Sr4GeSi [R-3m] | r²SCAN shifted to the HSE06 gap | long-wavelength index of refraction: 3.15 | ion-clamped dielectric constant: 9.93 | refractive index at 589 nm: 3.88 | Δn(λ → ∞): 0.000 | birefringence at a wavelength of 589 nm: 0.005 | direct absorption edge (α = 1 μm⁻¹): 0.77 eV
Na$_{3}$Pa$_{2}$NbN$_{6}$ [C2/m] | r²SCAN shifted to the HSE06 gap | long-wavelength index of refraction: 2.62 | ion-clamped dielectric constant: 6.86 | refractive index at 589 nm: 2.85 | Δn(λ → ∞): 0.574 | birefringence at a wavelength of 589 nm: 0.731 | direct absorption edge (α = 1 μm⁻¹): 2.86 eV
C$_{28}$H$_{30}$N$_{4}$NiO$_{8}$ [P-1] | r²SCAN+rVV10 shifted to the HSE06 gap | long-wavelength index of refraction: 1.71 | ion-clamped dielectric constant: 2.93 | refractive index at 589 nm: 1.75 | Δn(λ → ∞): 0.192 | birefringence at a wavelength of 589 nm: 0.214 | reciprocal dispersive power: 28
NaRuF6 [R-3] | r²SCAN shifted to the HSE06 gap | long-wavelength index of refraction: 1.61 | ion-clamped dielectric constant: 2.59 | refractive index at 589 nm: 1.64 | Δn(λ → ∞): 0.005 | birefringence at a wavelength of 589 nm: 0.005 | reciprocal dispersive power: 26
HgCdAt$_{4}$ [P-4m2] | r²SCAN+rVV10 shifted to the HSE06 gap | long-wavelength index of refraction: 2.47 | ion-clamped dielectric constant: 6.12 | refractive index at 589 nm: 2.81 | Δn(λ → ∞): 0.048 | birefringence at a wavelength of 589 nm: 0.188 | direct absorption edge (α = 1 μm⁻¹): 1.52 eV
MgVO$_{3}$ [Pnma] | r²SCAN+U shifted to the HSE06 gap | long-wavelength index of refraction: 2.45 | ion-clamped dielectric constant: 5.99 | refractive index at 589 nm: 2.89 | Δn(λ → ∞): 0.304 | birefringence at a wavelength of 589 nm: 0.670 | direct absorption edge (α = 1 μm⁻¹): 2.06 eV
Ga2S3 [C2/m] | r²SCAN+rVV10 shifted to the HSE06 gap | long-wavelength index of refraction: 2.32 | ion-clamped dielectric constant: 5.37 | refractive index at 589 nm: 2.43 | Δn(λ → ∞): 0.078 | birefringence at a wavelength of 589 nm: 0.084 | direct absorption edge (α = 1 μm⁻¹): 2.64 eV [measured: Ga2S3 (β, monoclinic, Cc): size of the birefringence = 0.0239 (single crystal); Ga2S3 (γ, F-43m): electronic permittivity = 5.8 (298 K, infrared reflectivity)]
T′-praseodymium cuprate | r²SCAN shifted to the HSE06 gap | long-wavelength index of refraction: 2.26 | ion-clamped dielectric constant: 5.12 | refractive index at 589 nm: 2.45 | Δn(λ → ∞): 0.431 | birefringence at a wavelength of 589 nm: 0.652 | direct absorption edge (α = 1 μm⁻¹): 3.04 eV